First-principles data

| Compound | Space group | System | Method | Remark | top zone-centre optical mode [cm⁻¹] |
|---|---|---|---|---|---|
| Ba3SeO6 | No. 148 | - | GGA-PBEsol | without LO-TO splitting | 679 |
| ZrWS3Se | No. 156 | - | rVV10 | without LO-TO splitting | 357 |
| indium aluminum selenide (InAlSe2) | No. 12 | lattice fixed to that of InAlS2 | r2SCAN meta-GGA | without LO-TO splitting | 489 |
| KRbAg2O4 | Amm2 | at 7.5 GPa | GGA-PBEsol | without LO-TO splitting | 623 |
| Ru2Ni3Ag | P4/mmm | on the lattice of Fe2Ni3Ag | r2SCAN meta-GGA | doubtful: it relaxed to a cell whose proportions differ from the given one's by over 8%; without LO-TO splitting | 279 |
| SnGe3O8 | No. 10 | - | r2SCAN meta-GGA | without LO-TO splitting | 830 |
| ZrS2Br2 | No. 12 | - | PET-OMat-S+D3(BJ) (machine-learned potential) | without LO-TO splitting | 534 |
| CaMgScWO6 | Cm | - | GGA-PBEsol | without LO-TO splitting | 780 |
| Gd3GaC | Pm-3m | - | PET-OMat-S (machine-learned potential) | without LO-TO splitting | 278 |
| Sc4SbTe4 | No. 12 | - | PET-MAD-S 1.6 (machine-learned potential) | without LO-TO splitting | 222 |
| CdGaAlSSe3 | P1 | +1% biaxial strain in the (001) plane | SevenNet-0 (machine-learned potential) | without LO-TO splitting | 381 |
| Mg-Zr-Ru compound MgZrRu4 | No. 216 | +3% equibiaxial strain in (001) | HSE06 hybrid DFT | without LO-TO splitting | 298 |
| SnPbGe2Si8 | No. 1 | +2.4% equibiaxial strain in (010) | PET-OMat-S (machine-learned potential) | without LO-TO splitting | 461 |
| lead cadmium sulfide (Pb2CdS3) | No. 71 | +4.5% equibiaxial strain in (001) | SG4 | without LO-TO splitting | 226 |
| antiperovskite Sc3InN | Pm-3m | - | HSE06 hybrid DFT | without LO-TO splitting | 478 |
| FeB | Cmcm | +2.4% biaxial strain in the (001) plane, other dimensions held | MACE-MPA-0 (machine-learned potential) | without LO-TO splitting | 688 |
| Zn3CdBi2P2N8 | No. 1 | - | PET-MAD-S 1.6 (machine-learned potential) | without LO-TO splitting | 928 |
| GaAlSb2 | P3m1 | - | GGA-PBEsol | without LO-TO splitting | 316 |
| InAlPAs | Pmm2 | +1.5% uniaxial strain along [001] | GFN1-xTB (tight binding) | without LO-TO splitting | 393 |
| ScTiP2 | R-3m | - | r2SCAN meta-GGA | without LO-TO splitting | 362 |
| GaHCl | I4/mmm | - | GGA-PBEsol | without LO-TO splitting | 4154 |
| Ca2PF | No. 59 | +3% biaxial strain in (001), no Poisson relaxation | r2SCAN meta-GGA | without LO-TO splitting | 317 |
| gallium yttrium nitride (Ga2Y3N5) | No. 160 | - | GGA-PBEsol | without LO-TO splitting | 684 |
| HfMoGe4 | C2/m | - | r2SCAN meta-GGA | without LO-TO splitting | 225 |
| La4N2Te3 | C2/c | on the lattice of La4N2Se3 | GGA-PBEsol | without LO-TO splitting | 532 |
| In-Ti compound InTi5 | No. 187 | at a pressure of 10 GPa | GGA-PBEsol | without LO-TO splitting | 295 |
| YSc5AlN7 | R3m | -1% uniaxial strain along [1-100] | MACE-MPA-0 (machine-learned potential) | without LO-TO splitting | 655 |
| tungsten silicide (WSi) | No. 129 | - | PET-OMAD-S (machine-learned potential) | without LO-TO splitting | 374 |
| Mg3MoP4 | Pmn21 | - | PET-OMAD-S (machine-learned potential) | without LO-TO splitting | 424 |
| GeSiC2 | No. 115 | at a pressure of 2 GPa | r2SCAN meta-GGA | without LO-TO splitting | 804 |
| Sr2In2O2Te3 | No. 12 | - | HSE06 hybrid DFT | without LO-TO splitting | 522 |
| Fe-Co-Pd compound FeCo3Pd2 | No. 10 | lattice fixed to that of FeCo3Ni2 | PET-OMat-S (machine-learned potential) | without LO-TO splitting | 350 |